DFT results

compound & system & functional & remark & core-level Ge 2p binding-energy shift (relative to the mean line inside the Ge) [eV] & initial-state part of the Ge 2p shift (relative to the mean line inside the Ge) [eV] & final-state (screening) part of the Ge 2p shift (relative to the mean line inside the Ge) [eV] \\
\hline
(001)Ge/GeO$_{2}$ structure & Ge atom (bonded to 1 H at 1.53 Å and 3 Ge at 2.40 to 2.46 Å; 0.9 Å into the Ge from the interface) in a stack & PBEsol ΔSCF on HSE06 geometries & atoms' shifts narrowly missed their lab check; one small model of the interface & -0.14 & -0.28 & 0.14 \\